Computed values

formula, space group, method, result
ZrBa2S4, I4/mmm, derived from perturbation theory for the dielectric response (r2SCAN), highest principal index of refraction 2.58; max. principal BEC of Zr 7.75 e
ZnHgI4, P2_1/m, HSE06+D3, volume 36.7 Å^3/atom